First-principles data

We ran r2SCAN+rVV10 with HSE06 band edges on P6_3/mmc NbSe2 (0001) deposited on P-3m1 CaMg2As2 (0001) (remark: this method failed a lab check: a barrier's change between two metals on one substrate) and found that its electron barrier is 1.79 eV and its hole barrier is 0.0530 eV. We ran HSE06+SOC on In0.3125Ga0.6875P/GaAs on AlAs(001) and found that its electron barrier from the first layer into the second is -0.268 eV, its hole barrier from the first layer into the second is -0.385 eV, its computed first layer's gap is 1.92 eV and its computed second layer's gap is 1.27 eV. When a WSi2N4/GaSe van der Waals heterostructure is calculated with r2SCAN+rVV10 with HSE06 band edges, the electron barrier from the lower sheet into the upper is 0.373 eV. When Ga4SnO8 (space group #12) is calculated with HSE06 with spin-orbit coupling where it matters, over all directions, the mean electron effective mass is 0.29 m_e.